DFT results

Si, Ir_Si, lowest formation energy configuration for each q by DFT-r2SCAN -> relaxation volume at charge +1, Fermi level at the top of the valence band -2.4 Å^3, defect relaxation volume in charge state +1 at EF = E_CBM -5.2 Å^3, change in formation energy per unit tensile biaxial strain in the (001) plane for charge state +1 with the Fermi level at the valence band maximum 18 meV/%, rate of change of formation energy with axial tensile strain, stress applied along [110] only, charge +1, electron chemical potential at the valence band maximum 9 meV/%
Si-doped t-ZrO2 (P42/nmc) with 6.25% cation substitution and 1.56% of O sites vacant, the vacancies left uncompensated, cell and ions relaxed to zero stress, single Zr30Si2O63 SQS cell by HSE06 on r²SCAN+rVV10 geometries (remark: not checked against measurements) -> shift of the highest occupied level from its position in the polar Pca2_1 phase, using anion alignment 0.10 eV, E_CBM − E_CBM(polar Pca21 phase), aligned at the anions 0.13 eV
reaction in water from reactants SiF3(NHSiH3) and H2SO4 to products SiH3(NH2) and SiF3(OS(O)2(OH)), non-ionized species at 1 mol·L⁻¹ in pure water, solvent not modeled explicitly by DLPNO-CCSD(T)/CBS//B3LYP-D4 plus ωB97M-V/SMD solvation (remark: checked against only a few measurements) -> Gibbs free energy of reaction at 25 °C 17.5 kJ mol⁻¹
inward diffusion of N at the Cu(100) surface, 1.7 N atoms/nm², from its most stable site on the surface to that up to 2.15 Å deep by BEEF-vdW on rescaled rev-vdW-DF2 geometries -> overall energy barrier without zero-point correction 1.68 eV